DFT results

- a-Al₂O₃ (7.2 OH/nm²), MoCl5 adsorbed on a full inhibitor layer of phenol (bound by phenol + OH* → C6H5O* + H2O; 3.6 per nm²), less one molecule per cell,, simulation cell cross-section 1.11 nm²: HSE06-D3(BJ)//r²SCAN+rVV10 (remark: not checked against measurements; one patch of a glass that a learned potential made; the slab has a lower form) molecular adsorption energy (negative if bound) -1.50 eV
- a-SiO₂ (4.1 OH/nm²), tetrakis(dimethylamido)hafnium adsorbed on a full inhibitor layer of butanoic acid (bound by nPrCOOH + OH* → C4H7O2* + H2O; 3.4 per nm²), less one molecule per cell,, simulation cell cross-section 1.45 nm²: HSE06-D3(BJ)//r²SCAN+rVV10 (remark: not checked against measurements; one patch of a glass that a learned potential made; the slab has a lower form) molecular adsorption energy (negative if bound) -0.91 eV
- Ru(0001) (clean surface), (1-ethyl-1,4-cyclohexadiene)(ethylbenzene)ruthenium adsorbed on a full inhibitor layer of bis(dimethylamino)dimethylsilane (bound by SiMe2(NMe2)2 → SiC6H17N2* + ½ H2; 1.9 per nm²), less one molecule per cell,, simulation cell cross-section 1.57 nm²: optB88-vdW//r²SCAN+rVV10 (remark: not checked against measurements) molecular adsorption energy (negative if bound) -1.29 eV
- a-Si₃N₄ surface bearing 4.3 NH₂ groups and 4.3 NH groups per nm², tetrakis(dimethylamido)hafnium adsorbed on a full inhibitor layer of butanal (bound by butanal → C4H8O*; 0.9 per nm²), simulation cell cross-section 1.16 nm²: r²SCAN+rVV10 (remark: not checked against measurements; one patch of a glass that a learned potential made; the slab has a lower form) molecular adsorption energy (negative if bound) -1.19 eV